First-principles data

According to DFT-PBEsol, the (101) face of LaMn₂Ge₂ (lanthanum manganese germanide) (I4/mmm) (3.8 Å film) has a work function of 4.59 eV.

According to DFT-PBEsol, the (001) face of RuO₂ (ruthenium oxide) (P4₂/mnm) (7.7 Å film) has a work function of 4.37 eV. In experiments on RuO2 (P42/mnm), the work function is 5 eV (approximate, electrode).

According to DFT (r2SCAN), the (0001) face of Pt₂Sn₃ intermetallic (P6₃/mmc) (6.5 Å film) has a work function of 3.94 eV.

According to RPBE, a (001) film of Fe (about 7 Å thick, with Mn for the outermost Fe) has a work function of 3.64 eV.